Computed values

When an ordered monolayer of the carboxylic acid C12H24O3 (R-COOH → RCOO* + ½ H2, R = 11-hydroxyundecyl) on bare Mo(110) surface is calculated with r2SCAN+rVV10 on rev-vdW-DF2 geometries (remark: not checked against measurements; a small difference, which magnifies errors; at one density or more, a carboxylate has bent over, and binds through its carbon too), the energy change per molecule added on taking the packing density from 4.09 to 4.77 per nm² (negative if energy is released) is -3.6 eV.

We ran BEEF-vdW on rev-vdW-DF2 geometries on an ordered monolayer of the thiol C6HF5S (R-SH → RS* + H*, R = pentafluorophenyl, H* on a surface anion) on clean wurtzite ZnO(10-10) slab (remark: not checked against measurements; a small difference, which magnifies errors) and found that its energy change per molecule added on taking the packing density from 2.39 to 2.98 per nm² (negative if energy is released) is -2.1 eV and its energy change per molecule added on taking the packing density from 2.98 to 3.98 per nm² (negative if energy is released) is -1.5 eV.

When an ordered monolayer of the amine C4H11N (R-NH2 → RNH2*, R = butyl) on bare Rh(111) surface is calculated with BEEF-vdW on rev-vdW-DF2 geometries (remark: not checked against measurements; a small difference, which magnifies errors), the energy change per molecule added on taking the packing density from 4.02 to 4.60 per nm² (negative if energy is released) is -1.0 eV and the energy change per molecule added on taking the packing density from 4.60 to 5.36 per nm² (negative if energy is released) is -0.3 eV.

We ran BEEF-vdW on rev-vdW-DF2 geometries on an ordered monolayer of the carboxylic acid C19H38O2 (R-COOH → RCOO* + ½ H2, R = octadecyl) on bare Pt(111) (remark: not checked against measurements; a small difference, which magnifies errors) and found that its energy change per molecule added on taking the packing density from 3.75 to 4.28 per nm² (negative if energy is released) is -1.5 eV and its energy change per molecule added on taking the packing density from 4.28 to 5.00 per nm² (negative if energy is released) is 0.4 eV.

When an ordered monolayer of the thiol C12H23F3S (R-SH → RS* + H*, R = 12,12,12-trifluorododecyl, H* on a surface anion) on adsorbate-free AlN(10-10) is calculated with optB88-vdW on rev-vdW-DF2 geometries (remark: not checked against measurements; a small difference, which magnifies errors), the energy change per molecule added on taking the packing density from 2.59 to 3.24 per nm² (negative if energy is released) is -4.6 eV and the energy change per molecule added on taking the packing density from 3.24 to 4.32 per nm² (negative if energy is released) is -4.3 eV.

When an ordered monolayer of the phosphonic acid C11H23O3P (R-PO(OH)2 → RPO3H* + H*, R = undec-10-enyl, H* on a surface anion) on bare rutile SnO2(110) is calculated with optB88-vdW on rev-vdW-DF2 geometries (remark: not checked against measurements; sensitive to the slab's thickness; a small difference, which magnifies errors; at one density or more, a proton has passed between the heads, so the equation gives their average form; at one density or more, protons moved, so the layer isn't quite the equation's product), the energy change per molecule added on taking the packing density from 2.33 to 3.11 per nm² (negative if energy is released) is -3.6 eV.

When an ordered monolayer of the thiol C12H26S (R-SH → RS* + H*, R = dodecyl, H* on a surface anion) on bare β-Ga2O3(010) is calculated with rev-vdW-DF2 (remark: not checked against measurements; the uncoated surface has a lower, rebuilt form; a small difference, which magnifies errors; at one density or more, includes a rearrangement of the surface), the energy change per molecule added on taking the packing density from 2.91 to 4.37 per nm² (negative if energy is released) is -2.3 eV.

We ran r2SCAN+rVV10 on rev-vdW-DF2 geometries on an ordered monolayer of the thiol C10H5F17S (R-SH → RS* + H*, R = 1H,1H,2H,2H-perfluorodecyl, H* on a surface anion) on clean hexagonal La2O3(0001) (remark: not checked against measurements; a small difference, which magnifies errors; at one density or more, includes a rearrangement of the surface) and found that its energy change per molecule added on taking the packing density from 2.49 to 2.99 per nm² (negative if energy is released) is -1.8 eV and its energy change per molecule added on taking the packing density from 2.99 to 3.74 per nm² (negative if energy is released) is -3.6 eV.

When an ordered monolayer of the thiol C6H5F9S (R-SH → RS* + H*, R = 1H,1H,2H,2H-perfluorohexyl, H* on a surface anion) on bare rutile TiO2(110) is calculated with rev-vdW-DF2 (remark: not checked against measurements; sensitive to the slab's thickness; a small difference, which magnifies errors; at one density or more, protons moved, so the layer isn't quite the equation's product), the energy change per molecule added on taking the packing density from 2.61 to 3.49 per nm² (negative if energy is released) is -1.4 eV.

We ran rev-vdW-DF2 on an ordered monolayer of the sulfonic acid C4H10O3S (R-SO3H → RSO3* + ½ H2, R = butyl) on bare Ta(110) (remark: not checked against measurements; a small difference, which magnifies errors) and found that its energy change per molecule added on taking the packing density from 3.72 to 4.35 per nm² (negative if energy is released) is -2.6 eV and its energy change per molecule added on taking the packing density from 4.35 to 5.21 per nm² (negative if energy is released) is -2.2 eV.

When an ordered monolayer of the alkyne C6H10 (R-C≡CH → RCC* + ½ H2, R = butyl) on bare Au(111) surface is calculated with r2SCAN+rVV10 on rev-vdW-DF2 geometries (remark: not checked against measurements; without the herringbone reconstruction; a small difference, which magnifies errors), the energy change per molecule added on taking the packing density from 3.92 to 4.58 per nm² (negative if energy is released) is 0.2 eV and the energy change per molecule added on taking the packing density from 4.58 to 5.49 per nm² (negative if energy is released) is 0.2 eV.

When an ordered monolayer of the alcohol C8H18O (R-OH → RO* + ½ H2, R = octyl) on bare Al(111) surface is calculated with rev-vdW-DF2 (remark: not checked against measurements; a thicker slab binds a little more weakly; a small difference, which magnifies errors), the energy change per molecule added on taking the packing density from 3.63 to 4.15 per nm² (negative if energy is released) is -1.4 eV and the energy change per molecule added on taking the packing density from 4.15 to 4.84 per nm² (negative if energy is released) is -1.2 eV.

We ran optB88-vdW on rev-vdW-DF2 geometries on an ordered monolayer of the thiol C11H22S (R-SH → RS* + ½ H2, R = undec-10-enyl) on adsorbate-free RuAl(110) (remark: not checked against measurements; r2SCAN+rVV10's magnetism here may be an artefact; a small difference, which magnifies errors) and found that its energy change per molecule added on taking the packing density from 3.19 to 3.99 per nm² (negative if energy is released) is -3.9 eV and its energy change per molecule added on taking the packing density from 3.99 to 5.32 per nm² (negative if energy is released) is -2.6 eV.

When an ordered monolayer of the alcohol C12H26O (R-OH → RO* + H*, R = dodecyl, H* on a surface anion) on bare tetragonal SrTiO3(001), SrO-ended is calculated with optB88-vdW on rev-vdW-DF2 geometries (remark: not checked against measurements; a small difference, which magnifies errors), the energy change per molecule added on taking the packing density from 3.30 to 4.95 per nm² (negative if energy is released) is -2.6 eV.

We ran BEEF-vdW on rev-vdW-DF2 geometries on an ordered monolayer of the thiol C10H5F17S (R-SH → RS* + H*, R = 1H,1H,2H,2H-perfluorodecyl, H* on a surface anion) on pristine (001) facet of monoclinic-phase ZrO2 (remark: not checked against measurements; the surface may rebuild to a lower form; a small difference, which magnifies errors; at one density or more, includes a rearrangement of the surface) and found that its energy change per molecule added on taking the packing density from 1.86 to 2.48 per nm² (negative if energy is released) is -2.1 eV and its energy change per molecule added on taking the packing density from 2.48 to 3.73 per nm² (negative if energy is released) is -1.3 eV.

We ran rev-vdW-DF2 on an ordered monolayer of the phosphonic acid C7H9O3P (R-PO(OH)2 → RPO3H* + ½ H2, R = benzyl) on bare Ir(111) surface (remark: not checked against measurements; a thicker slab probably binds a little more strongly; a small difference, which magnifies errors) and found that its energy change per molecule added on taking the packing density from 3.93 to 4.49 per nm² (negative if energy is released) is -0.3 eV and its energy change per molecule added on taking the packing density from 4.49 to 5.24 per nm² (negative if energy is released) is -0.2 eV.

We ran optB88-vdW on rev-vdW-DF2 geometries on an ordered monolayer of the silanetriol C4H12O3Si (O-H* + R-Si(OH)3 → O-Si(OH)2R* + H2O, R = butyl) on Si(111), with one OH on each top Si atom (remark: not checked against measurements; the silanes aren't cross-linked; a small difference, which magnifies errors) and found that its energy change per molecule added on taking the packing density from 3.13 to 3.91 per nm² (negative if energy is released) is -1.2 eV.

We ran BEEF-vdW on rev-vdW-DF2 geometries on an ordered monolayer of the phosphonic acid C4H11O3P (R-PO(OH)2 → RPO3H* + ½ H2, R = butyl) on bare θ-TaN(0001), ending in Ta (remark: not checked against measurements; the uncoated surface has a lower, rebuilt form; a small difference, which magnifies errors; at one density or more, a head's P has sunk onto the metal, so it's no plain phosphonate; at one density or more, a proton has passed between the heads, so the equation gives their average form) and found that its energy change per molecule added on taking the packing density from 3.84 to 4.48 per nm² (negative if energy is released) is -2.5 eV.

We ran rev-vdW-DF2 on an ordered monolayer of the amine C4H11N (R-NH2 → RNH2*, R = butyl) on bare Nb(110) (remark: not checked against measurements; a small difference, which magnifies errors) and found that its energy change per molecule added on taking the packing density from 3.72 to 4.34 per nm² (negative if energy is released) is -1.2 eV and its energy change per molecule added on taking the packing density from 4.34 to 5.21 per nm² (negative if energy is released) is -0.5 eV.

We ran rev-vdW-DF2 on an ordered monolayer of the phosphonic acid C10H6F17O3P (R-PO(OH)2 → RPO3H* + ½ H2, R = 1H,1H,2H,2H-perfluorodecyl) on bare Cu(110) surface (remark: not checked against measurements; a thicker slab binds a little more weakly; a small difference, which magnifies errors) and found that its energy change per molecule added on taking the packing density from 2.79 to 3.19 per nm² (negative if energy is released) is -2.8 eV and its energy change per molecule added on taking the packing density from 3.19 to 3.72 per nm² (negative if energy is released) is -2.9 eV.

When an ordered monolayer of the alcohol C8H18O (R-OH → RO* + H*, R = octyl, H* on a surface anion) on adsorbate-free RuO2(110) is calculated with optB88-vdW on rev-vdW-DF2 geometries (remark: not checked against measurements; r2SCAN+rVV10's magnetism here may be an artefact; a small difference, which magnifies errors; at one density or more, protons moved, so the layer isn't quite the equation's product; at one density or more, without spin, though the layer may be magnetic), the energy change per molecule added on taking the packing density from 3.40 to 5.10 per nm² (negative if energy is released) is -1.9 eV.

We ran r2SCAN+rVV10 on rev-vdW-DF2 geometries on an ordered monolayer of the thiol C8H18S (R-SH → RS* + ½ H2, R = octyl) on unpassivated (001) face of β-Mo2N (remark: not checked against measurements; r2SCAN+rVV10's magnetism here may be an artefact; the uncoated surface has a lower, rebuilt form; a small difference, which magnifies errors) and found that its energy change per molecule added on taking the packing density from 3.69 to 5.54 per nm² (negative if energy is released) is -2.4 eV.

When an ordered monolayer of the carboxylic acid C5H10O2 (R-COOH → RCOO* + H*, R = butyl, H* on a surface anion) on adsorbate-free GaN(10-10) is calculated with rev-vdW-DF2 (remark: not checked against measurements; a small difference, which magnifies errors), the energy change per molecule added on taking the packing density from 2.43 to 3.04 per nm² (negative if energy is released) is -3.6 eV and the energy change per molecule added on taking the packing density from 3.04 to 4.06 per nm² (negative if energy is released) is -2.4 eV.

We ran r2SCAN+rVV10 on rev-vdW-DF2 geometries on an ordered monolayer of the phosphonic acid C11H25O3P (R-PO(OH)2 → RPO3H* + ½ H2, R = undecyl) on bare Ni(111) (remark: not checked against measurements; a small difference, which magnifies errors) and found that its energy change per molecule added on taking the packing density from 3.21 to 3.85 per nm² (negative if energy is released) is -2.6 eV and its energy change per molecule added on taking the packing density from 3.85 to 4.81 per nm² (negative if energy is released) is -3.0 eV.

When an ordered monolayer of the alkyne C12H5F17 (Ge-H* + R-C≡CH → Ge-CH=CHR*, R = 1H,1H,2H,2H-perfluorodecyl) on Ge(111) surface whose outermost atoms are each bonded to one terminal H is calculated with rev-vdW-DF2 (remark: not checked against measurements; a small difference, which magnifies errors), the energy change per molecule added on taking the packing density from 2.41 to 2.89 per nm² (negative if energy is released) is -3.3 eV and the energy change per molecule added on taking the packing density from 2.89 to 3.61 per nm² (negative if energy is released) is -2.2 eV.

When an ordered monolayer of the sulfonic acid C18H38O3S (R-SO3H → RSO3* + H*, R = octadecyl, H* on a surface anion) on alpha-phase Al2O3 with a clean exposed (1-102) plane is calculated with BEEF-vdW on rev-vdW-DF2 geometries (remark: not checked against measurements; a small difference, which magnifies errors), the energy change per molecule added on taking the packing density from 2.74 to 4.11 per nm² (negative if energy is released) is -3.6 eV.

When an ordered monolayer of the thiol C6H6S (R-SH → RS* + ½ H2, R = phenyl) on bare Ti(0001) is calculated with r2SCAN+rVV10 on rev-vdW-DF2 geometries (remark: not checked against measurements; r2SCAN+rVV10's magnetism here may be an artefact; a small difference, which magnifies errors; at one density or more, a ring has leant over, and binds through its carbons; at one density or more, without spin, though the layer may be magnetic; at one density or more, a packing with broken molecules is lower, so the layer may not last), the energy change per molecule added on taking the packing density from 3.85 to 4.49 per nm² (negative if energy is released) is -1.5 eV.

When an ordered monolayer of the amine C10H6F17N (R-NH2 → RNH2*, R = 1H,1H,2H,2H-perfluorodecyl) on adsorbate-free TiN(100) is calculated with rev-vdW-DF2 (remark: not checked against measurements; a small difference, which magnifies errors), the energy change per molecule added on taking the packing density from 2.80 to 3.20 per nm² (negative if energy is released) is -2.0 eV and the energy change per molecule added on taking the packing density from 3.20 to 3.74 per nm² (negative if energy is released) is -1.1 eV.